Calculated properties

We ran r2SCAN with hybrid band edges on the GaN–a-Al$_{0.5}$Sc$_{0.5}$O$_{0.91}$N$_{0.39}$ interface (remark: a learned potential made the glass) and found that its hole barrier height is 0.371 eV.